{"compound": "ordered Rb0.5K0.5MgBi", "space_group": "No. 99", "method": "r2SCAN+rVV10", "E above hull [meV per atom]": 3, "crystal binding energy relative to isolated atoms [eV atom⁻¹]": 2.36, "mass density [g/cc]": 4.79, "formation energy per atom including spin-orbit coupling [eV atom⁻¹]": -0.595}
{"compound": "As4Mn2V", "space_group": "No. 12", "method": "DFT-r2SCAN", "ρλ along the worst axis [×10⁻¹⁶ Ω m²]": 97.5}
{"compound": "BaH6LaMn", "space_group": "No. 216", "method": "DFT-r2SCAN", "EFG Vzz (Ba) [×10²¹ V/m²]": 0.00, "EFG Vzz (La) [×10²¹ V/m²]": 0.00, "EFG Vzz (Mn) [×10²¹ V/m²]": 0.00, "EFG Vzz (H) [×10²¹ V/m²]": 0.63, "hydrogen electric field gradient (EFG) asymmetry parameter": 0.12, "H quadrupolar coupling constant CQ (absolute value) [MHz]": 0.044}
{"compound": "Al5MgSc6", "space_group": "No. 65", "method": "DFT-r2SCAN", "C11 [GPa]": 177, "C12 [GPa]": -10.3, "C13 [GPa]": 65.8, "C22 [GPa]": 174, "C23 [GPa]": 64.7, "C33 [GPa]": 102}
{"compound": "O7P2RbV", "space_group": "No. 14", "method": "r2SCAN+U", "effective density of states at the valence band edge at room temperature [per cm³]": 1.2e+21, "ΔE to next VB (same spin) [eV]": 0.00, "depth of the opposite-spin valence-band top below the VBM [eV]": 1.73}
{"compound": "BaCuIrO6", "space_group": "No. 5", "method": "r2SCAN shifted to the HSE06 gap", "theoretical E_onset − Eg [eV]": 0.06, "threshold energy for direct absorption of 10 per micrometer [eV]": 1.81, "linear absorption coefficient (direct transitions, 589 nm) [per μm]": 16, "ideal PCE at 0.5 μm absorber thickness (direct transitions only) [%]": 26.4}
{"compound": "TlAgSO4", "space_group": "P63", "method": "DFT-r2SCAN", "E above hull [meV per atom]": 19, "crystal binding energy relative to isolated atoms [eV atom⁻¹]": 3.92, "mass density [g/cc]": 5.67, "formation energy per atom including spin-orbit coupling [eV atom⁻¹]": -1.133}
{"compound": "CuGd2KSe4", "space_group": "No. 63", "method": "r2SCAN+rVV10", "bulk modulus divided by modulus of rigidity": 1.80, "longitudinal sound velocity [km/s]": 3.83, "transverse sound velocity [km/s]": 2.17, "average acoustic velocity [km/s]": 2.41, "Debye temperature (ΘD) [K]": 243, "κL,min [W/(m K)]": 0.52}